At the AM05 level, RuTaO4 [#109] shows a density of states within about 0.4 eV of the Fermi energy of 0.431 states/eV per atom and a DOS spin polarization near E_F of -2.95 %.
According to HSE, NbMo4Si [#38] (under uniaxial strain of +2% in the [001] direction) has a V/N of 15.3 Å³ per atom.